[Boltzmann equation in PET-MAD (on a structure that the potential relaxed and DFT didn't)] trigonal MgNiF6 (P312, No. 149), temperature: 300: phonon mean-free-path at a normalised accumulated thermal conductivity of 0.5 at room temperature (Peierls–Boltzmann equation, ML interatomic potential) = 23.5 nm
[r2SCAN+rVV10] tetragonal BaMn2As2 (I4/mmm, No. 139): electron DOS mass = 0.62 m_0, electron effective mass in the lightest direction = 0.28 m_0, effective electron mass mn* in the direction of largest mass = 0.96 m_0, CB to CB+1 separation ΔE at the CBM k-point = 0.50 eV, density of states effective mass of holes mdh = 1.56 m_0, hole effective mass in the lightest direction = 0.45 m_0